Computed values

ZrSnO4 in I41md by HSE06 hybrid DFT (remark: doubtful: it includes the strain energy of another functional's geometry) → mixing enthalpy with respect to P42/mnm SnO2 and P42/mnm ZrO2 34.10 meV per atom